crystal  system  theory  remark  common logarithm of the fraction of sites occupied by the intact molecule at equilibrium at 250 °C, disregarding reactions
clean TiN(100)  Mo(CO)6 adsorbed on a full inhibitor layer of pyrrole (bound by pyrrole → C4H4N* + ½ H2; 3.9 per nm²), 1.78 nm² supercell, gas pressure 10 Pa  transition-state theory on optB88-vdW//r2SCAN+rVV10  not checked against measurements; the inhibitors move aside, over an unknown barrier; with estimated vibrations  -7.9
clean a-HfO₂ surface  tetrakis(dimethylamido)hafnium adsorbed on a full inhibitor layer of butanethiol (bound by BuSH → C4H9S* + H*; 0.8 per nm²), 1.19 nm² supercell, gas pressure 10 Pa  transition-state theory on r2SCAN+rVV10  not checked against measurements; one patch of a glass that a learned potential made; with estimated vibrations  0.0